Computed values

HSE06-D3(BJ)//r2SCAN+rVV10 predicts that the etch step (*Ge)2SiF2 + F(g) → (*Ge)SiF3 + *Ge• (F• breaking the Si-Ge back bond, from the Si side; once the site has reacted with 1 F2; Ge in place of three of the site's Si neighbours) on dimer-reconstructed Si(100)-(2×1) surface with each dimer atom capped by one F (periodic surface cell, 1.18 nm² in area) (remark: this method missed its lab check on barriers; a barrierless path may exist; its electronic state is in doubt; semilocal DFT tends to lower or remove radicals' barriers; the path was followed in a higher electronic state; the saddle covers only a later part of the step; the saddle covers only part of the step) has a transition-state energy relative to the final state, ETS − EFS of 0.89 eV.